{"formula": "CdZnS2", "sg": "Cm", "case": "+1.8% shear strain between [100] and [010]", "xc": "GGA-PBEsol", "conduction-band effective mass [m₀]": 0.14}
{"formula": "PtHfS4", "sg": "P2/m", "case": "biaxially strained by +2.4% in the (100) plane, cell otherwise fixed", "xc": "rev-vdW-DF2", "E_strained − E_unstrained [meV/atom]": 10.53, "mean in-plane stress σ∥ (positive = tensile) [GPa]": 3.504}
{"formula": "HfZrPb2O6", "sg": "P4mm", "xc": "DFT-LDA", "mh* (harmonic average over directions) [m₀]": 0.534}
{"formula": "SnSi6C3", "sg": "Cm", "case": "at 9 GPa", "xc": "GGA-PBEsol", "a-axis lattice constant [Å]": 12.42, "unit cell dimension b [Å]": 2.789, "unit cell dimension c [Å]": 8.892, "volumetric mass density [g cm⁻³]": 4.172, "avg. NN distance rNN [Å]": 1.897, "shortest C–neighbor distance in the first coordination shell [Å]": 1.625}